Simulation summary

## Ba<sub>2</sub>ZrPbO<sub>6</sub> (I4/m, no. 87)
GGA-PBEsol results
static dielectric constant ε<sub>0</sub>: 31.3